{"compound": "Fe5Co2Pd2Ni", "space_group": "Amm2", "system": "ε_[100] = +1%, uniaxial", "method": "EAM (force field)", "remark": "doubtful: it relaxed to a cell whose proportions differ from the given one's by over 8%", "V/N [Å³/atom]": 12}
{"compound": "TaRhCo2", "space_group": "P4/mmm", "system": "(100)-plane biaxial strain: -0.75%", "method": "PBEsol", "V/N [Å³/atom]": 12}
{"compound": "Sc3InAlN5", "space_group": "Cm", "method": "PBEsol", "V/N [Å³/atom]": 11}
{"compound": "AlB7N6P2", "space_group": "Pm", "method": "GFN1-xTB (tight binding)", "V/N [Å³/atom]": 12}